DFT results

## clean ruthenium (0001) surface, reaction Ru(chd)(CO)3 → Ru(chd)(CO)3* (between the inhibitors; Ru(chd)(CO)3 = tricarbonyl(1,3-cyclohexadiene)ruthenium) at a full inhibitor layer of butanal (bound by butanal → C4H7O* + ½ H2; 3.8 per nm²), less one molecule per cell,, 10 Pa gas pressure, 1.57 nm² cell
transition-state theory on rev-vdW-DF2//r2SCAN+rVV10 results
remark: not checked against measurements; from a constrained structure, not a true saddle; the inhibitors move aside, over an unknown barrier; the top may be a constrained point on the way into the layer; with estimated vibrations
common logarithm of the net per-site reaction rate in s⁻¹ at 150 °C, competition from other reactions ignored: -5.6
common logarithm of the net per-site reaction rate in s⁻¹ at 250 °C, competition from other reactions ignored: -5.2
common logarithm of the net per-site reaction rate in s⁻¹ at 350 °C, competition from other reactions ignored: -4.9

## gaseous SO2Cl, name: chlorodioxosulfur
ωB97M-V//ωB97X-D3(BJ) results
remark: not checked against measurements
VIE: 11.05 eV
adiabatic ionization energy (AIE): 9.90 eV
vertical electron affinity (VEA): 3.19 eV
vertical detachment energy of the anion: 4.67 eV